{"compound": "Ca3Zn2Ga", "space_group": "P-3m1", "method": "TM", "calculated E_g [eV]": 0.00}
{"compound": "Y2C electride", "space_group": "R-3m", "method": "PET-OMAD-S (machine-learned potential)", "formation energy per atom [eV/atom]": -0.33}
{"compound": "TiRuIrAl", "system": "(110)-oriented slab, approximately 11 Å thick, with Ga on the outermost Al sites", "method": "HSE", "remark": "doubtful: this k-mesh is coarse for a metal", "work function Φ [eV]": 4.42}
{"compound": "Ru2PtGa3", "space_group": "P4/mmm", "system": "Co substituting for Ru, substituted fraction x = 1/8", "method": "r2SCAN+rVV10", "near-Fermi-level density of states (DOS, window half-width ≈ 0.4 eV) [states/eV per atom]": 0.363}
{"compound": "CrRh2Te4(001) slab", "space_group": "C2/m", "system": "d_slab = 17.8 Å", "method": "HSE", "remark": "doubtful: it includes the strain energy of another functional's geometry", "surface energy [J/m2]": 1.20}
{"compound": "Ga2PSb", "space_group": "P1", "system": "neutral Ga vacancy (site 3 of 4), 32-atom cell, from the pure elements", "method": "r²SCAN", "E_form [eV]": 2.52}
{"compound": "MnFe2Ni(11-20) slab", "space_group": "P3m1", "system": "d_slab = 6.1 Å", "method": "r2SCAN+rVV10", "net magnetic moment μ [μ_B/atom]": 2.65}
{"compound": "Tl4InBr5", "space_group": "I4/m", "system": "(110) surface, 22.0 Å film", "method": "r²SCAN", "EA [eV]": 2.81}
{"compound": "RbLiH2Br2Cl2", "space_group": "C2", "method": "AM05", "volume [Å3/atom]": 27.0}
{"compound": "Hf2TaNi(110) slab", "space_group": "P4/mmm", "system": "d_slab = 6.6 Å", "method": "GGA-PBEsol", "surface energy [J/m2]": 2.08}
{"compound": "ScRhGe(010) slab", "space_group": "Pnma", "system": "d_slab = 6.2 Å", "method": "EV93", "near-Fermi-level density of states (DOS, window half-width ≈ 0.2 eV) [states/eV per atom]": 0.609}
{"compound": "MgHg2SSe2", "space_group": "Cmc21", "method": "r²SCAN", "calculated widest DOS gap near the Fermi level E_F [eV]": 0.775, "calculated energy gap between occupied and unoccupied states [eV]": 0.775}